WAs (Cmcm) by PET-OMAD-S (machine-learned potential) => formation energy 0.10 eV per atom